According to HSE06 + SOC, electron transport in KAg2SbS4 (I-42m) has a S (900 K, doping 1e+18 cm⁻³) of -474 μV K⁻¹, a S (900 K, doping 1e+19 cm⁻³) of -280 μV K⁻¹ and a S (900 K, doping 1e+20 cm⁻³) of -115 μV K⁻¹.
According to r²SCAN + SOC, electron transport in Mg(BF4)F (C2/c) has a S (900 K, doping 1e+18 cm⁻³) of -573 μV K⁻¹, a S (900 K, doping 1e+19 cm⁻³) of -376 μV K⁻¹ and a S (900 K, doping 1e+20 cm⁻³) of -188 μV K⁻¹.
At the HSE06 + SOC level, holes in La3MgAlS7 (P63) shows a S (900 K, doping 1e+18 cm⁻³) of 700 μV K⁻¹, a S (900 K, doping 1e+19 cm⁻³) of 502 μV K⁻¹, a S (900 K, doping 1e+20 cm⁻³) of 308 μV K⁻¹ and a S (900 K, doping 1e+21 cm⁻³) of 130 μV K⁻¹.
At the r²SCAN + SOC level, electron transport in Nb3TeCl7 (P-3m1) (remark: The undoped crystal's own electrons and holes change the coefficient by 10 μV/K or more up to 10¹⁸ per cm³ at 600 K and up to 10¹⁹ at 900 K, and the second set's often at heavier doping and lower temperature too. Those values hang on the gap, and on giving electrons and holes the same relaxation time. r2SCAN usually makes a gap too narrow. HSE06 gives these bands a gap of 1.57 eV; The electrons are so heavy that they may hop rather than move in bands, which the calculation assumes) shows a S (900 K, doping 1e+18 cm⁻³) of -183 μV K⁻¹, a S (900 K, doping 1e+19 cm⁻³) of -358 μV K⁻¹, a S (900 K, doping 1e+20 cm⁻³) of -383 μV K⁻¹ and a S (900 K, doping 1e+21 cm⁻³) of -183 μV K⁻¹.
According to HSE06 + SOC, electron transport in BiCuSF2 (Cmcm) has a S (900 K, doping 1e+18 cm⁻³) of -610 μV K⁻¹, a S (900 K, doping 1e+19 cm⁻³) of -413 μV K⁻¹, a S (900 K, doping 1e+20 cm⁻³) of -229 μV K⁻¹ and a S (900 K, doping 1e+21 cm⁻³) of -102 μV K⁻¹.
According to r²SCAN + SOC, p-type conduction in Ca3Sn2O7 (Cmcm) has a S (900 K, doping 1e+18 cm⁻³) of 813 μV K⁻¹, a S (900 K, doping 1e+19 cm⁻³) of 615 μV K⁻¹, a S (900 K, doping 1e+20 cm⁻³) of 417 μV K⁻¹ and a S (900 K, doping 1e+21 cm⁻³) of 227 μV K⁻¹.
At the r²SCAN + SOC level, p-type conduction in Sr3GaN3 (P6_3/m) (remark: The undoped crystal's own electrons and holes change the coefficient by 10 μV/K or more up to 10¹⁹ per cm³ at 900 K, and the second set's often at heavier doping and lower temperature too. Those values, of which some even have their sign reversed, hang on the gap, and on giving electrons and holes the same relaxation time. r2SCAN usually makes a gap too narrow. HSE06 gives these bands a gap of 1.43 eV) shows a S (900 K, doping 1e+18 cm⁻³) of -175 μV K⁻¹, a S (900 K, doping 1e+19 cm⁻³) of 578 μV K⁻¹, a S (900 K, doping 1e+20 cm⁻³) of 434 μV K⁻¹ and a S (900 K, doping 1e+21 cm⁻³) of 241 μV K⁻¹.
According to r²SCAN + SOC, holes in Ba2BN2F (Pnma) has a S (900 K, doping 1e+18 cm⁻³) of 782 μV K⁻¹, a S (900 K, doping 1e+19 cm⁻³) of 584 μV K⁻¹, a S (900 K, doping 1e+20 cm⁻³) of 386 μV K⁻¹ and a S (900 K, doping 1e+21 cm⁻³) of 197 μV K⁻¹.
At the r²SCAN + SOC level, p-type conduction in Hg2ZnO3 (Cmc2_1) (remark: The undoped crystal's own electrons and holes change the coefficient by 10 μV/K or more up to 10²⁰ per cm³ at 300 K, up to 10²⁰ at 600 K and up to 10²¹ at 900 K, and the second set's often at heavier doping and lower temperature too. Those values, of which some even have their sign reversed, hang on the gap, and on giving electrons and holes the same relaxation time. r2SCAN usually makes a gap too narrow. HSE06 gives these bands a gap of 0.08 eV) shows a S (900 K, doping 1e+18 cm⁻³) of -56 μV K⁻¹, a S (900 K, doping 1e+19 cm⁻³) of -51 μV K⁻¹, a S (900 K, doping 1e+20 cm⁻³) of 4 μV K⁻¹ and a S (900 K, doping 1e+21 cm⁻³) of 148 μV K⁻¹.
At the r²SCAN + SOC level, electron transport in Ba7SrTi8O24 (I4mm) shows a S (900 K, doping 1e+18 cm⁻³) of -674 μV K⁻¹, a S (900 K, doping 1e+19 cm⁻³) of -476 μV K⁻¹, a S (900 K, doping 1e+20 cm⁻³) of -280 μV K⁻¹ and a S (900 K, doping 1e+21 cm⁻³) of -103 μV K⁻¹.
At the r²SCAN + SOC level, p-type conduction in Ga2AlSb3 (I-4m2) (remark: The undoped crystal's own electrons and holes change the coefficient by 10 μV/K or more up to 10¹⁹ per cm³ at 900 K, and the second set's often at heavier doping and lower temperature too. Those values hang on the gap, and on giving electrons and holes the same relaxation time. r2SCAN usually makes a gap too narrow. HSE06 gives these bands a gap of 0.96 eV) shows a S (900 K, doping 1e+18 cm⁻³) of 140 μV K⁻¹, a S (900 K, doping 1e+19 cm⁻³) of 358 μV K⁻¹, a S (900 K, doping 1e+20 cm⁻³) of 189 μV K⁻¹ and a S (900 K, doping 1e+21 cm⁻³) of 78 μV K⁻¹.
At the HSE06 + SOC level, p-type conduction in LiGaMo2O8 (P-1) (remark: The holes are so heavy that they may hop rather than move in bands, which the calculation assumes) shows a S (900 K, doping 1e+18 cm⁻³) of 877 μV K⁻¹, a S (900 K, doping 1e+19 cm⁻³) of 679 μV K⁻¹, a S (900 K, doping 1e+20 cm⁻³) of 480 μV K⁻¹ and a S (900 K, doping 1e+21 cm⁻³) of 284 μV K⁻¹.